Calculated properties

beryllium diphosphide (BeP$_{2}$) [C2/c, no. 15], (001) face, 11.2 Å film; WC; CBM depth below vacuum: 3.88 eV
In$_{2}$SnS(110) surface [I$\bar{4}$2d, no. 122], 4.4 Å film; HSE03+SOC; calculated band-gap energy: 1.42 eV
O3-sodium titanium disulfide(11$\bar{2}$0) surface, 10.4 Å film; PBEsol; calculated band-gap energy: 0.00 eV
M-type GdTaO4 [C2/c], V substituting for Ta, 1 in 4; PBEsol; cell spin magnetic moment: 28 μB; largest local spin magnetic moment μ$_{spin}$: 6.878 μB